Relaxed structures from a DFT study of an O vacancy near the interface of Hf0.5Zr0.5O2/SiO2 on Si(001)

They can include metastable forms and reference structures, such as a clean host or a free molecule. Learned potentials proposed many of the starting structures, and made any amorphous part.

A periodic cell (H4Hf17O129Si122Zr16), relaxed in r2SCAN:
288
Lattice="10.8885 0 0 0 10.8885 0 1.0861 -0.355 38.0228" pbc="T T T"
O 2.864 2.739 0.155
O 8.331 8.126 0.204
Si 4.043 3.866 0.289
Si 9.474 9.283 0.25
Si 1.6 1.743 0.42
Si 2.02 7.063 0.369
Si 4.122 9.402 0.418
Si 7.217 6.981 0.503
Si 7.528 1.814 0.563
Si 9.202 3.597 0.602
Si 0.261 8.168 1.536
Si 2.845 0.066 1.616
Si 8.505 0.038 1.711
Si 5.694 2.798 1.653
Si 3.045 5.481 1.72
Si 5.652 8.213 1.748
Si 8.332 5.4 1.803
Si 0.118 2.784 1.859
Si 4.293 1.394 2.979
Si 9.809 6.815 3
Si 1.549 9.546 3.002
Si 7.056 9.593 3.049
Si 1.582 4.177 3.076
Si 4.361 6.822 3.132
Si 9.802 1.312 3.197
Si 6.949 4.119 3.163
Si 5.654 0.048 4.391
Si 8.372 2.725 4.449
Si 2.954 2.759 4.383
Si 0.239 5.513 4.448
Si 2.934 8.209 4.394
Si 8.429 8.188 4.374
Si 0.281 -0.03 4.497
Si 5.67 5.488 4.536
Si 1.632 1.393 5.797
Si 7.006 1.384 5.795
Si 4.28 4.103 5.809
Si 9.759 4.114 5.784
Si 1.593 6.867 5.796
Si 7.083 6.857 5.81
Si 9.761 9.521 5.804
Si 4.309 9.563 5.773
Si 8.391 0.02 7.128
Si 0.243 2.753 7.144
Si 2.942 5.495 7.146
Si 5.69 8.212 7.148
Si 2.978 0.042 7.173
Si 5.667 2.757 7.153
Si 8.419 5.475 7.175
Si 0.232 8.187 7.178
Si 4.343 1.407 8.536
Si 9.748 1.386 8.493
Si 1.596 4.139 8.505
Si 7.033 4.107 8.52
Si 4.325 6.832 8.51
Si 1.597 9.555 8.521
Si 7.056 9.568 8.517
Si 9.769 6.836 8.552
Si 11.087 0.012 9.857
Si 5.726 0.053 9.877
Si 8.387 2.734 9.878
Si 2.985 2.808 9.859
Si 5.681 5.471 9.885
Si 11.134 5.475 9.892
Si 2.983 8.206 9.877
Si 8.396 8.206 9.903
Si 1.596 1.408 11.111
Si 9.743 4.113 11.214
Si 1.612 6.848 11.239
Si 4.384 9.575 11.211
Si 7.061 1.377 11.305
Si 4.351 4.126 11.298
Si 7.019 6.843 11.253
Si 9.733 9.571 11.296
Si 3.002 0.112 12.441
Si 11.116 2.698 12.483
Si 2.99 5.537 12.625
Si 8.396 5.486 12.585
Si 5.705 8.23 12.648
Si 11.149 8.218 12.604
Si 8.362 -0.002 12.739
Si 5.709 2.734 12.679
Si 1.595 4.062 13.788
Si 1.695 9.651 13.798
Si 9.779 6.854 13.95
Si 4.31 1.328 13.981
Si 9.825 1.372 13.968
Si 7.08 4.12 14.015
Si 4.258 6.973 14.042
Si 7.017 9.52 14.198
Si 10.988 5.234 15.101
Si 0.59 0.243 15.216
Si 2.695 2.544 15.171
Si 5.894 5.784 15.193
Si 8.786 3.009 15.253
Si 3.257 8.785 15.304
Si 5.099 10.41 15.309
Si 8.262 7.863 15.469
O 1.614 1.428 15.707
O 9.886 4.152 15.715
O 7.086 6.77 15.723
H 0.877 5.876 16.185
O 3.223 3.326 16.493
O 8.313 2.251 16.627
O 5.143 5.346 16.563
O 11.164 10.285 16.594
H 5.393 -0.029 16.701
O 2.402 8.641 16.747
O 8.879 8.044 17.013
Si 1.243 9.435 17.602
O 6.83 3.878 17.928
Si 5.574 4.875 18.031
Si 8.082 2.873 18.108
Si 2.878 3.491 18.067
O 10.172 5.943 18.07
O 1.36 4.136 18.177
Si 9.788 7.494 18.228
O 11.112 8.397 18.375
O 9.532 3.484 18.576
O 2.899 2.02 18.716
O 4.165 4.343 18.671
Si 10.769 4.558 18.74
O 1.998 10.386 18.666
O 6.307 6.13 18.815
O 7.487 1.801 19.134
Si 2.181 0.851 19.564
O 8.75 7.481 19.702
O 0.685 1.411 19.892
O 6.692 10.268 19.894
Si 7.351 6.287 20.022
O 9.22 0.342 20.272
Si 7.621 0.679 20.279
O 10.969 4.874 20.3
O 8.06 5.021 20.67
O 2.983 0.553 20.916
Si 10.446 1.102 20.984
O 6.551 7.118 21.132
O 10.52 8.939 21.278
Si 9.215 8.108 21.37
Hf 6.076 9.15 21.374
O 3.525 5.736 21.687
O 7.241 1.144 21.764
O 10.022 2.482 21.8
O 3.913 3.049 21.783
Zr 9.796 4.534 21.81
O 4.288 8.318 21.922
O 1.727 7.714 22.003
O 7.969 8.91 22.071
O 9.414 6.734 22.239
O 11.013 0.298 22.277
Si 3.183 7.186 22.323
Si 4.272 4.464 22.42
O 5.267 10.554 22.642
Hf 3.429 1.241 22.736
O 5.759 4.995 22.866
Zr 0.841 9.249 22.962
O 11.231 4.821 23.235
Zr 7.362 6.482 23.209
O 2.627 10.047 23.304
O 1.741 2.145 23.409
Hf 6.697 0.886 23.703
O 8.689 4.824 23.74
O 5.118 2.064 23.817
Hf 10.534 1.592 23.888
O 3.608 4.522 23.954
O 3.343 7.203 24.016
O 5.856 7.62 24.002
O 8.528 1.96 24.06
Zr 4.442 9.232 24.135
Hf 1.755 3.938 24.48
O 11.46 7.888 24.54
Zr 10.263 6.189 24.644
O 10.736 -0.157 24.756
O 8.544 7.4 24.762
Hf 5.085 5.869 24.918
O 6.26 10.141 24.914
O 3.706 0.463 25.145
Zr 7.595 3.647 25.113
O 11.016 2.944 25.363
O 1.199 5.576 25.582
O 6.699 1.644 25.73
O 5.65 4.061 25.722
Zr 4.607 2.245 25.95
Hf 2.139 7.34 25.979
O 3.693 8.786 26.016
O 2.684 2.994 26.065
O 3.738 6.037 26.495
O 9.629 5.969 26.539
O 6.564 6.335 26.494
O 8.627 9.709 26.525
Zr 6.834 -0.25 26.837
Hf 8.22 7.559 26.781
Hf 10.515 10.436 26.778
O 1.238 9.088 26.866
Zr 3.034 10.467 26.933
O 1.447 0.74 26.969
O 7.971 3.755 27.038
O 9.916 1.435 27.199
Hf 0.913 2.649 27.32
O 4.789 0.719 27.445
O 6.496 8.796 27.662
Zr 6.457 4.935 27.939
O 9.947 7.859 28.041
O 4.984 3.379 28.135
O 1.876 6.892 28.063
O 7.334 1.037 28.348
O 10.377 3.922 28.264
O 2.243 3.755 28.435
Hf 8.845 2.5 28.491
Zr 3.27 5.511 28.5
O 7.987 6.143 28.634
Hf 9.914 5.86 28.786
O 2.76 9.668 28.919
O 10.585 10.304 28.91
O 5.138 6.333 28.96
Zr 11.674 8.507 29.016
Zr 5.628 1.78 29.291
O 0.91 1.85 29.43
O 7.227 3.42 29.515
Hf 5.733 8.292 29.47
O 5.387 10.432 29.795
O 3.71 1.476 29.955
O 11.041 6.921 30.172
Hf 2.353 2.944 30.315
O 9.265 1.891 30.38
O 2.957 5.053 30.446
O 7.332 8.163 30.474
Hf 3.549 10.325 30.585
Zr 10.856 0.467 30.651
O 9.5 4.676 30.805
O 4.358 8.432 30.97
O 0.909 9.352 30.954
O 5.79 2.511 31.346
Zr 7.877 3.252 31.501
O 1.947 0.861 31.691
O 1.014 3.696 31.704
Si 10.539 4.511 32.019
Si 7.679 8.401 32.031
O 3.445 3.335 32.205
O 7.053 4.962 32.178
Hf 11.139 7.861 32.206
O 2.365 7.211 32.338
O 9.148 7.854 32.286
O 9.855 0.081 32.373
O 7.435 9.953 32.391
Zr 2.485 5.179 32.542
Si 4.799 2.586 32.632
O 7.773 1.697 32.726
O 11.19 5.819 32.697
O 3.186 9.832 32.775
O 6.476 7.609 32.88
Si 8.381 0.237 33.015
O 4.256 1.103 33.031
Hf 4.036 7.953 33.032
Si 2.738 0.472 33.083
O 9.747 3.599 33.147
O 4.708 5.95 33.06
Si 6.353 5.955 33.208
O 5.426 3.324 33.947
O 11.185 8.707 34.004
O 1.915 0.778 34.407
O 2.406 5.217 34.512
O 8.235 0.062 34.641
O 7.169 5.842 34.619
Si 9.974 3.445 34.802
O 3.385 7.64 34.898
O 11.498 2.887 35.155
O 8.781 2.513 35.334
O 9.244 7.474 35.334
O 3.475 2.552 35.433
O 9.627 4.916 35.369
Si 10.742 8.146 35.441
Si 1.946 1.96 35.528
Si 5.103 2.808 35.473
Si 2.424 6.476 35.529
Si 7.802 1.25 35.648
O 6.19 1.583 35.63
Si 8.478 6.065 35.566
O 11.805 6.992 35.838
O 5.438 3.826 36.708
O 10.8 9.244 36.674
O 1.862 1.281 37.003
O 2.875 5.913 36.991
O 8.166 0.799 37.15
O 7.875 6.002 37.077
H 5.86 9.621 37.233
H 10.78 3.67 37.3
O 4.13 7.908 37.962

A periodic cell (H4Hf17O129Si122Zr16, charge +1, net moment 1 μB), relaxed in r2SCAN:
288
Lattice="10.8885 0 0 0 10.8885 0 1.0861 -0.355 38.0228" pbc="T T T"
O 2.851 2.753 0.173
O 8.319 8.134 0.231
Si 4.033 3.875 0.283
Si 9.464 9.288 0.26
Si 1.589 1.749 0.411
Si 2.01 7.063 0.376
Si 4.111 9.408 0.417
Si 7.208 6.981 0.497
Si 7.515 1.817 0.562
Si 9.187 3.599 0.6
Si 2.829 0.07 1.62
Si 0.245 8.163 1.553
Si 8.483 0.039 1.723
Si 5.676 2.797 1.66
Si 3.03 5.479 1.735
Si 5.636 8.209 1.749
Si 8.315 5.397 1.81
Si 0.099 2.78 1.859
Si 4.271 1.396 2.978
Si 9.787 6.811 3.002
Si 1.53 9.55 3.001
Si 7.034 9.588 3.047
Si 1.559 4.172 3.071
Si 4.342 6.823 3.133
Si 9.781 1.313 3.2
Si 6.926 4.119 3.164
Si 5.627 0.042 4.394
Si 2.925 2.753 4.39
Si 2.909 8.207 4.399
Si 8.401 8.181 4.382
Si 0.253 -0.037 4.503
Si 8.345 2.722 4.457
Si 0.211 5.502 4.453
Si 5.641 5.481 4.546
Si 1.599 1.387 5.797
Si 6.976 1.377 5.792
Si 4.245 4.097 5.812
Si 9.728 4.107 5.786
Si 1.565 6.859 5.79
Si 7.052 6.851 5.813
Si 9.731 9.514 5.804
Si 4.281 9.56 5.771
Si 8.355 0.01 7.133
Si 2.943 0.031 7.176
Si 0.206 2.741 7.152
Si 5.628 2.742 7.156
Si 2.903 5.486 7.154
Si 8.384 5.463 7.181
Si 5.654 8.204 7.155
Si 11.086 8.172 7.179
Si 4.304 1.391 8.538
Si 9.705 1.376 8.494
Si 1.551 4.13 8.507
Si 6.987 4.097 8.512
Si 4.287 6.823 8.51
Si 1.561 9.541 8.512
Si 7.019 9.559 8.519
Si 9.734 6.822 8.55
Si 5.683 0.036 9.892
Si 11.043 -0.011 9.851
Si 8.33 2.721 9.879
Si 2.944 2.797 9.857
Si 5.638 5.457 9.89
Si 11.083 5.455 9.908
Si 2.939 8.194 9.881
Si 8.354 8.185 9.901
Si 1.549 1.393 11.086
Si 9.66 4.104 11.219
Si 1.571 6.832 11.236
Si 4.347 9.543 11.22
Si 7.007 1.373 11.313
Si 4.306 4.111 11.296
Si 6.98 6.825 11.251
Si 9.688 9.547 11.286
Si 2.961 0.108 12.422
Si 11.037 2.665 12.45
Si 2.948 5.519 12.629
Si 8.321 5.473 12.631
Si 11.09 8.18 12.603
Si 8.306 -0.031 12.721
Si 5.661 2.742 12.703
Si 5.669 8.183 12.668
Si 1.498 4.053 13.719
Si 1.66 9.619 13.737
Si 9.763 1.334 13.939
Si 4.256 1.326 13.973
Si 9.722 6.833 13.978
Si 6.988 4.131 14.087
Si 4.24 6.909 14.074
Si 6.979 9.496 14.187
Si 2.581 2.538 15.097
Si 10.928 5.19 15.116
Si 0.538 0.185 15.165
Si 8.714 2.967 15.235
Si 3.252 8.762 15.22
Si 5.064 10.405 15.278
Si 5.821 5.776 15.402
Si 8.223 7.871 15.509
O 1.536 1.394 15.627
O 9.837 4.082 15.7
O 7.043 6.784 15.778
H 0.844 5.8 16.195
O 2.972 3.406 16.408
O 11.153 10.2 16.522
O 8.172 2.187 16.558
O 2.428 8.579 16.648
H 5.341 -0.063 16.68
O 5.109 5.484 16.835
O 8.864 8.13 16.998
Si 1.244 9.322 17.502
O 6.44 3.566 17.87
Si 7.822 2.737 18.047
Si 2.536 3.401 17.976
O 9.975 5.93 17.98
O 1.016 3.996 18.14
Si 5.28 4.643 18.209
Si 9.746 7.517 18.235
O 11.195 8.235 18.231
O 2.65 1.885 18.491
O 9.173 3.506 18.543
O 1.964 10.249 18.594
O 3.778 4.203 18.658
Si 10.446 4.533 18.686
O 7.412 1.539 19.017
Si 2.065 0.733 19.445
O 5.871 5.456 19.468
O 9.001 7.762 19.673
O 0.576 1.258 19.839
O 6.67 10.093 19.985
Si 7.546 0.553 20.28
O 10.63 4.835 20.251
O 9.147 0.256 20.413
O 2.95 0.476 20.756
Si 10.411 1.038 21.023
Si 6.22 5.174 21.047
O 7.678 4.491 21.314
Si 9.216 8.036 21.27
Hf 6.015 8.83 21.336
O 6.408 6.733 21.548
O 3.599 2.983 21.637
O 10.415 8.981 21.596
O 7.132 1.213 21.685
O 3.266 5.708 21.688
O 10.051 2.437 21.829
Zr 9.659 4.482 21.888
O 4.176 8.219 21.93
Si 4.197 4.398 22.081
O 9.335 6.629 22.129
O 7.884 8.648 22.081
O 1.595 7.692 22.18
O 11.101 0.328 22.313
Si 3.053 7.145 22.397
Hf 3.303 1.178 22.562
O 5.444 10.299 22.603
Zr 0.789 9.288 23.118
O 11.286 4.792 23.219
O 2.664 10.061 23.255
O 1.763 2.111 23.433
Zr 7.573 6.682 23.396
Hf 6.698 0.827 23.591
O 5.018 1.898 23.638
O 3.87 4.477 23.777
O 6.459 5.016 23.839
Hf 10.569 1.638 23.895
O 8.534 2.006 24.031
O 8.863 4.928 24.01
O 3.351 7.15 24.079
O 5.865 7.622 24.114
Zr 4.431 9.248 24.158
Hf 1.89 3.972 24.343
O 11.529 7.91 24.712
O 10.78 -0.129 24.776
Zr 10.425 6.131 24.759
O 8.745 7.537 24.832
O 6.269 10.158 24.939
Hf 5.028 5.909 25.008
Zr 7.546 3.626 25.07
O 3.731 0.317 25.18
O 11.119 3.012 25.315
O 6.67 1.68 25.583
O 1.355 5.535 25.566
Zr 4.573 2.182 25.732
O 2.753 3.036 25.979
O 5.609 4.02 25.967
Hf 2.173 7.364 26.088
O 3.736 8.758 26.088
O 6.719 6.289 26.332
O 3.762 6.013 26.549
O 9.79 6.04 26.64
O 8.682 9.796 26.557
Zr 6.877 -0.215 26.82
Hf 8.317 7.622 26.84
Hf 10.584 10.493 26.818
O 1.301 9.147 26.948
O 1.527 0.801 26.983
O 8.025 3.772 26.972
Zr 3.083 10.479 27.004
O 9.985 1.502 27.158
Hf 0.97 2.722 27.261
O 4.781 0.915 27.415
O 6.581 8.817 27.636
Zr 6.514 4.953 27.93
O 1.919 6.902 28.121
O 9.97 7.94 28.115
O 7.33 1.16 28.263
O 10.422 3.962 28.265
O 2.276 3.779 28.418
Hf 8.91 2.544 28.474
O 4.926 3.7 28.519
Zr 3.382 5.497 28.576
O 8.033 6.202 28.599
Hf 9.967 5.893 28.823
O 5.227 6.442 28.904
O 10.637 10.362 28.926
O 2.799 9.697 28.994
Zr 0.832 8.542 29.068
Zr 5.635 1.917 29.258
O 0.927 1.896 29.446
O 7.313 3.495 29.48
Hf 5.814 8.351 29.47
O 5.444 10.471 29.714
O 3.759 1.51 29.965
O 11.077 6.949 30.214
Hf 2.379 2.968 30.301
O 9.271 1.904 30.368
O 2.933 5.109 30.474
O 7.41 8.195 30.48
Hf 3.655 10.373 30.609
Zr 10.896 0.505 30.672
O 9.553 4.697 30.813
O 4.463 8.484 31
O 0.891 9.382 30.994
O 5.851 2.537 31.334
Zr 7.926 3.272 31.493
O 1.991 0.882 31.688
O 1.056 3.701 31.732
Si 10.585 4.526 32.034
Si 7.722 8.427 32.045
O 3.5 3.372 32.18
O 7.089 4.981 32.171
Hf 11.168 7.878 32.232
O 9.18 7.871 32.332
O 9.89 0.136 32.397
O 2.407 7.235 32.351
O 7.472 9.982 32.393
Si 4.845 2.613 32.611
Zr 2.521 5.197 32.562
O 7.799 1.733 32.744
O 11.231 5.83 32.722
O 3.231 9.854 32.787
O 6.515 7.629 32.883
Si 8.409 0.271 33.02
O 4.295 1.128 33.004
Hf 4.075 7.974 33.044
Si 2.775 0.494 33.078
O 4.743 5.97 33.064
O 9.771 3.616 33.151
Si 6.39 5.975 33.199
O 5.451 3.344 33.943
O 11.219 8.733 34.03
O 1.946 0.798 34.4
O 2.435 5.23 34.533
O 8.252 0.08 34.646
O 7.2 5.853 34.614
Si 9.993 3.459 34.804
O 3.425 7.651 34.919
O 11.516 2.902 35.159
O 8.803 2.53 35.352
O 3.494 2.567 35.436
O 9.655 4.929 35.378
O 9.273 7.486 35.356
Si 1.964 1.977 35.519
Si 5.119 2.826 35.463
Si 2.453 6.493 35.539
Si 10.769 8.161 35.455
Si 7.816 1.268 35.645
O 6.205 1.604 35.633
Si 8.504 6.075 35.563
O 11.839 7.018 35.865
O 5.439 3.837 36.713
O 10.805 9.256 36.697
O 1.867 1.292 36.994
O 2.888 5.911 37.004
O 7.885 6.005 37.072
O 8.162 0.806 37.151
H 5.844 9.623 37.23
H 10.771 3.679 37.303
O 4.11 7.918 37.986

A periodic cell (H4Hf17O129Si122Zr16), relaxed in r2SCAN:
288
Lattice="10.8885 0 0 0 10.8885 0 1.0861 -0.355 38.0228" pbc="T T T"
O 2.849 2.741 0.144
O 8.315 8.123 0.203
Si 4.029 3.864 0.292
Si 9.458 9.279 0.271
Si 1.589 1.74 0.417
Si 2.003 7.057 0.39
Si 4.102 9.397 0.425
Si 7.203 6.976 0.504
Si 7.509 1.808 0.574
Si 9.179 3.588 0.608
Si 0.237 8.156 1.55
Si 2.822 0.061 1.618
Si 8.479 0.028 1.721
Si 5.67 2.788 1.657
Si 3.026 5.47 1.73
Si 5.63 8.2 1.747
Si 8.307 5.391 1.806
Si 0.098 2.771 1.855
Si 4.265 1.387 2.982
Si 9.781 6.803 3.007
Si 1.525 9.54 3.004
Si 1.554 4.164 3.076
Si 4.339 6.812 3.136
Si 7.028 9.58 3.052
Si 9.779 1.304 3.199
Si 6.921 4.11 3.165
Si 5.621 0.033 4.39
Si 2.92 2.745 4.383
Si 8.342 2.712 4.448
Si 0.208 5.495 4.449
Si 2.905 8.196 4.392
Si 8.396 8.174 4.377
Si 5.638 5.473 4.543
Si 0.249 10.844 4.5
Si 1.597 1.379 5.797
Si 6.972 1.369 5.79
Si 4.24 4.088 5.811
Si 9.724 4.098 5.784
Si 7.049 6.844 5.814
Si 1.56 6.853 5.79
Si 4.275 9.549 5.771
Si 9.726 9.506 5.803
Si 8.351 0.003 7.124
Si 5.624 2.734 7.146
Si 11.09 2.733 7.142
Si 2.899 5.479 7.146
Si 5.65 8.197 7.148
Si 2.939 0.023 7.168
Si 8.381 5.455 7.173
Si 11.083 8.164 7.171
Si 4.301 1.383 8.534
Si 9.701 1.369 8.489
Si 1.547 4.122 8.503
Si 6.983 4.089 8.507
Si 4.282 6.815 8.507
Si 9.732 6.813 8.547
Si 1.556 9.534 8.509
Si 7.015 9.552 8.515
Si 11.04 -0.018 9.841
Si 2.941 2.79 9.845
Si 5.68 0.028 9.882
Si 8.326 2.714 9.865
Si 5.634 5.449 9.878
Si 11.08 5.447 9.899
Si 2.935 8.186 9.871
Si 8.351 8.178 9.89
Si 1.545 1.388 11.08
Si 9.655 4.095 11.213
Si 1.567 6.824 11.232
Si 6.977 6.817 11.243
Si 4.341 9.538 11.214
Si 7.005 1.367 11.305
Si 4.302 4.105 11.289
Si 9.685 9.54 11.279
Si 2.957 0.101 12.407
Si 11.032 2.659 12.435
Si 2.945 5.512 12.617
Si 8.317 5.467 12.614
Si 11.087 8.175 12.592
Si 8.304 -0.036 12.708
Si 5.658 2.735 12.688
Si 5.664 8.176 12.652
Si 1.495 4.043 13.712
Si 1.656 9.616 13.732
Si 9.76 1.33 13.933
Si 4.252 1.32 13.961
Si 9.716 6.827 13.969
Si 6.985 4.125 14.078
Si 4.239 6.901 14.067
Si 6.976 9.489 14.175
Si 0.536 0.183 15.15
Si 2.58 2.527 15.079
Si 10.921 5.182 15.098
Si 8.711 2.966 15.217
Si 3.252 8.755 15.202
Si 5.06 10.395 15.26
Si 5.821 5.769 15.383
Si 8.215 7.864 15.491
O 1.536 1.388 15.63
O 9.832 4.079 15.705
O 7.038 6.778 15.786
H 0.835 5.791 16.182
O 2.975 3.394 16.399
O 8.172 2.186 16.55
O 11.15 10.204 16.519
O 2.433 8.582 16.642
H 5.329 -0.074 16.666
O 5.11 5.468 16.823
O 8.858 8.125 16.99
Si 1.242 9.319 17.483
O 6.443 3.558 17.887
Si 7.827 2.73 18.035
Si 2.538 3.392 17.959
O 9.97 5.925 17.987
O 1.018 3.988 18.139
Si 5.276 4.636 18.196
Si 9.744 7.516 18.217
O 11.194 8.23 18.22
O 2.647 1.879 18.488
O 9.176 3.496 18.548
O 1.951 10.237 18.599
O 3.777 4.192 18.654
Si 10.447 4.525 18.673
O 7.425 1.529 19.009
Si 2.057 0.725 19.433
O 5.86 5.455 19.463
O 9.006 7.764 19.668
O 0.571 1.256 19.84
O 6.669 10.091 19.985
O 10.632 4.823 20.246
Si 7.546 0.551 20.275
O 9.144 0.246 20.428
O 2.941 0.473 20.752
Si 10.411 1.034 21.023
Si 6.214 5.169 21.034
O 7.674 4.492 21.314
Si 9.214 8.031 21.262
Hf 6.013 8.822 21.327
O 6.4 6.726 21.546
O 3.591 2.983 21.637
O 10.407 8.978 21.61
O 7.124 1.214 21.68
O 3.261 5.707 21.689
O 10.047 2.431 21.834
Zr 9.659 4.479 21.874
O 4.173 8.217 21.932
Si 4.194 4.397 22.077
O 9.334 6.623 22.124
O 7.879 8.637 22.076
O 1.592 7.691 22.182
O 11.106 0.327 22.314
Si 3.05 7.144 22.398
Hf 3.293 1.177 22.551
O 5.451 10.287 22.601
Zr 0.788 9.287 23.12
O 11.284 4.789 23.217
O 2.665 10.06 23.256
O 1.759 2.11 23.433
Zr 7.57 6.673 23.386
Hf 6.694 0.823 23.584
O 5.01 1.887 23.633
O 3.868 4.475 23.775
O 6.456 5.009 23.839
Hf 10.567 1.636 23.894
O 8.531 1.999 24.031
O 8.86 4.922 24.009
O 3.348 7.148 24.08
O 5.864 7.614 24.114
Zr 4.432 9.244 24.156
Hf 1.887 3.97 24.34
O 11.526 7.908 24.713
O 10.778 -0.132 24.776
Zr 10.421 6.128 24.755
O 8.739 7.53 24.828
O 6.269 10.154 24.938
Hf 5.027 5.904 25.008
Zr 7.544 3.622 25.069
O 3.731 0.309 25.186
O 11.117 3.009 25.314
O 6.665 1.677 25.578
O 1.352 5.533 25.564
Zr 4.569 2.174 25.729
O 2.751 3.032 25.977
O 5.607 4.014 25.967
Hf 2.172 7.36 26.088
O 3.735 8.753 26.089
O 6.716 6.285 26.334
O 3.759 6.007 26.547
O 9.788 6.038 26.637
O 8.681 9.792 26.555
Zr 6.876 -0.218 26.818
Hf 8.315 7.617 26.837
Hf 10.583 10.489 26.819
O 1.3 9.144 26.949
O 1.527 0.796 26.981
O 8.024 3.769 26.969
Zr 3.083 10.473 27.008
O 9.985 1.498 27.157
Hf 0.97 2.718 27.261
O 4.781 0.912 27.415
O 6.578 8.816 27.634
Zr 6.513 4.949 27.931
O 1.92 6.9 28.12
O 9.969 7.937 28.113
O 7.329 1.159 28.259
O 10.422 3.96 28.261
O 2.276 3.776 28.415
Hf 8.91 2.541 28.475
O 4.926 3.699 28.52
Zr 3.381 5.494 28.578
O 8.031 6.199 28.596
Hf 9.966 5.89 28.824
O 5.226 6.44 28.901
O 10.636 10.359 28.925
O 2.797 9.696 28.998
Zr 11.718 8.537 29.071
Zr 5.635 1.915 29.26
O 0.926 1.893 29.441
O 7.314 3.493 29.478
Hf 5.81 8.35 29.471
O 5.446 10.472 29.714
O 3.757 1.509 29.96
O 11.078 6.942 30.208
Hf 2.377 2.966 30.301
O 9.273 1.902 30.365
O 2.932 5.104 30.471
O 7.406 8.19 30.477
Hf 3.658 10.373 30.614
Zr 10.896 0.502 30.673
O 9.553 4.696 30.807
O 4.462 8.484 30.997
O 11.771 9.377 30.994
O 5.846 2.539 31.331
Zr 7.924 3.271 31.497
O 1.988 0.876 31.682
O 1.052 3.697 31.728
Si 10.581 4.522 32.032
Si 7.72 8.42 32.044
O 3.497 3.367 32.178
O 7.085 4.98 32.163
Hf 11.167 7.875 32.243
O 2.405 7.23 32.347
O 9.179 7.862 32.321
O 9.887 0.135 32.394
O 7.473 9.975 32.387
Si 4.843 2.609 32.612
Zr 2.519 5.191 32.57
O 7.793 1.724 32.729
O 11.23 5.826 32.718
O 3.224 9.849 32.781
O 6.512 7.624 32.88
Si 8.406 0.266 33.021
O 4.293 1.117 32.984
Si 2.77 0.489 33.077
O 9.763 3.613 33.143
O 4.741 5.966 33.059
Hf 4.07 7.968 33.051
Si 6.388 5.969 33.201
O 5.448 3.337 33.942
O 11.207 8.735 34.03
O 1.941 0.793 34.394
O 2.437 5.23 34.531
O 8.245 0.078 34.641
O 7.198 5.846 34.61
Si 9.988 3.453 34.804
O 3.419 7.646 34.913
O 11.513 2.896 35.144
O 8.793 2.524 35.333
O 9.265 7.481 35.34
O 3.488 2.562 35.414
O 9.65 4.926 35.367
Si 1.96 1.97 35.522
Si 5.115 2.821 35.47
Si 2.448 6.489 35.549
Si 10.758 8.161 35.461
O 6.199 1.594 35.621
Si 8.499 6.072 35.569
Si 7.811 1.262 35.651
O 11.829 7.01 35.843
O 5.437 3.831 36.711
O 10.803 9.25 36.697
O 1.865 1.284 36.988
O 2.878 5.909 37.006
O 8.164 0.805 37.149
O 7.879 5.999 37.069
H 5.836 9.613 37.236
H 10.748 3.653 37.299
O 4.102 7.909 37.974
